ωB97X-D3(BJ) run on product complex of the gas-phase protolysis Pt(CH3)3Cp + CH3OH → Pt(CH3O)(CH3)3 + CpH, singlet finished: distance between the Pt and C atoms whose bond is broken in the reaction = 2.47 Å, MBO of the Pt–C bond that breaks in the reaction = 0.49, distance between the H and O atoms whose bond is broken in the reaction = 4.88 Å, MBO of the H–O bond that breaks in the reaction = 0.00, distance between the Pt and O atoms that become bonded in the reaction = 2.00 Å, Mayer bond order of the Pt–O bond formed in the reaction = 0.63
ωB97X-D3(BJ) run on gas-phase ligand exchange PtH2(CH3)Cp + AlH3 → PtH3Cp + AlH2(CH3) finished: Pt–C interatomic distance for the bond that reacts in the first reactant = 2.06 Å, BO_Mayer(Pt–C) of the reacting bond in reactant 1 = 0.91, first reactant's Hirshfeld charge on platinum = 0.34 e, separation between the Al and H atoms of the second reactant's reacting bond = 1.59 Å, second-reactant Mayer bond order for the Al–H bond that undergoes reaction = 0.95, q(Al) (Hirshfeld, second reactant) = 0.49 e
ωB97X-D3(BJ) run on gas-phase exchange PtH(CH3)(cod) + SiH4 = PtH2(cod) + SiH3CH3, cod: 1,5-cyclooctadiene finished: Pt–C interatomic distance for the bond that reacts in the first reactant = 2.06 Å, BO_Mayer(Pt–C) of the reacting bond in reactant 1 = 0.91, first reactant's Hirshfeld charge on platinum = 0.27 e, separation between the Si and H atoms of the second reactant's reacting bond = 1.48 Å, second-reactant Mayer bond order for the Si–H bond that undergoes reaction = 0.96, q(Si) (Hirshfeld, second reactant) = 0.29 e
ωB97X-D3(BJ) run on the transition state of the gas-phase insertion Pt(CH3)3Cp + SiF2 → Pt(SiF2CH3)(CH3)2Cp, singlet path (remark: spin-contaminated) finished: r(Pt–C) for the bond being broken = 2.23 Å, Mayer bond order of the scissile platinum–carbon bond = 0.62, d(Pt–Si) of the forming bond = 2.23 Å, Mayer bond index for the forming Pt-Si bond = 1.06, d(Si–C) of the forming bond = 2.43 Å, Mayer bond index for the forming Si-C bond = 0.40
ωB97X-D3(BJ) run on transition state of the gas-phase ligand exchange Pt(CH3)2(cod) + BCl3 → Pt(CH3)(cod)Cl + BCl2CH3, singlet path; cod: 1,5-cyclooctadiene finished: r(Pt–C) for the bond being broken = 2.46 Å, Mayer bond order of the scissile platinum–carbon bond = 0.25, r(B–Cl) for the bond being broken = 1.89 Å, Mayer bond order of the scissile boron–chlorine bond = 0.99, d(Pt–Cl) of the forming bond = 3.66 Å, Mayer bond index for the forming Pt-Cl bond = 0.10